DFT results

Q: What does MACE-MPA-0 (machine-learned potential) give for orthorhombic Co2Ti2NiCuAl6 (Pmm2, #25)?
A: The shear modulus (VRH average) is 64.72 GPa and the E_VRH is 169.3 GPa.

Q: What does LAK give for Ga4AsN3 (Cm)?
A: The calculated Eg is 0.00 eV.